According to HSE06 ΔSCF on r²SCAN geometries, the (Ga_Zr–Cl_O) defect complex in monoclinic zirconium oxide (charge 0, on the O site with 3 Zr at 2.05 to 2.16 Å, atom: Zr with 6 O at 2.06 to 2.23 Å and 1 Cl at 2.49 Å, 2.5 Å from the defect) (remark: such values missed their lab check, which had only other elements) has a Zr 3d BE shift vs. pristine crystal of 0.04 eV.

According to PBEsol ΔSCF on r²SCAN geometries, a Zr atom (bonded to 4 O at 1.99 to 2.34 Å and 1 N at 2.11 Å; bonded to the added N; 2.3 Å into the orthorhombic Hf0.5Zr0.5O2 from the electrode's outer plane that the polarization points away from) at N on O's site (1.8 Å into the orthorhombic Hf0.5Zr0.5O2 from the electrode's outer plane that the polarization points away from) in a stack of orthorhombic Hf0.5Zr0.5O2 film between (001)-oriented tungsten electrodes (remark: atoms' shifts narrowly missed their lab check; one small model of the interface; without the defect, a final state screened by an electron from the metal, up to 1 eV under the poorly screened one; a final state screened by an electron from the metal, up to 1 eV under the poorly screened one) has a ΔEB(Zr 3d) relative to the same atom in the defect-free system of 0.35 eV, a Zr 3d initial-state shift referenced to the same atom without the defect of 0.22 eV and a screening part of the defect-induced Zr 3d core-level shift (same atom, with vs. without the defect) of 0.13 eV.

At the PBEsol ΔSCF on r²SCAN geometries level, a Zr atom (bonded to 4 O at 2.08 to 2.35 Å and 1 Ti at 3.72 Å; 1.9 Å from the defect's centre; 2.8 Å into the orthorhombic Hf0.5Zr0.5O2 from the electrode's outer plane that the polarization points towards) at an O vacancy (4.4 Å into the orthorhombic Hf0.5Zr0.5O2 from the electrode's outer plane that the polarization points towards) in a stack of orthorhombic Hf0.5Zr0.5O2 thin film between (111)-oriented TiN electrodes (remark: atoms' shifts narrowly missed their lab check; one small model of the interface; the stack's own moments are left out; without the defect, a final state screened by an electron from the metal, up to 1 eV under the poorly screened one; a final state screened by an electron from the metal, up to 1 eV under the poorly screened one) shows a ΔEB(Zr 3d) relative to the same atom in the defect-free system of -0.41 eV, a Zr 3d initial-state shift referenced to the same atom without the defect of -0.62 eV and a screening part of the defect-induced Zr 3d core-level shift (same atom, with vs. without the defect) of 0.21 eV.